Calculated properties

MgPt2 (space group I41/amd), neutral Mg on the Pt site (next to 4 Mg and 8 Pt), calculated in a cell of 24 atoms; DFT-r2SCAN; mean outward NN displacement Δr around the defect: 0.022 Å; maximum host-atom displacement: 0.116 Å
B5N4P (space group Imm2), neutral B vacancy (next to 3 N), 70-atom cell; DFT-r2SCAN (remark: doubtful: the result may have an error that comes from the set-up or the analysis); mean outward NN displacement Δr around the defect: 0.200 Å
Sc6O (space group P-31m), neutral Sc vacancy, calculated in a cell of 28 atoms; DFT-r2SCAN; mean outward NN displacement Δr around the defect: 0.213 Å; maximum host-atom displacement: 0.213 Å
CrTiVSe4 (space group P1), neutral vanadium on the Ti site, calculated in a cell of 35 atoms; DFT-r2SCAN; mean outward NN displacement Δr around the defect: -0.007 Å; maximum host-atom displacement: 0.060 Å